1. a-HfO2 (6.7 OH/nm²), surface Hf atom (bonded to 6 O, and to F of the adsorbate; 1.4 Å below the adsorbate-free surface's top heavy atom) beside intact adsorbed hexafluoroacetylacetone (enol), at a coverage of 0.84/nm²: r2SCAN ΔSCF on r2SCAN+rVV10 geometries (remark: its lab check passed, but had no case like this; one small patch, and a learned potential made the glass; its calibration, in a metal, may not carry over; at best metastable, as a reacted form is lower; a bond of the surface opens; less sure for a transition metal in a compound) Hf 4f7/2 core-level binding energy (CLBE, from the surface's pre-adsorption vacuum level, aligned to one measured peak) 21.44 eV
2. α-cristobalite SiO2(101) with 4.9 Q³ silanols/nm², Hf atom (in C13H17HfO4; bonded to O and 6 C, and to 2 O of the surface) of the adsorbed product of the step O-Hf(MeCp)2(OMe)* + O3 → O-Hf(MeCp)(OMe)(MeCpO3)* (earlier: Hf(MeCp)2Me(OMe) binds at O-H and loses Me as CH4), at a coverage of 0.61/nm²: HSE06 ΔSCF on r2SCAN+rVV10 geometries (remark: its lab check passed, but had no case like this; its calibration, in a metal, may not carry over; the product may have lower forms; less sure for a transition metal in a compound) Hf 4f7/2 core-level binding energy (CLBE, from the surface's pre-adsorption vacuum level, aligned to one measured peak) 21.86 eV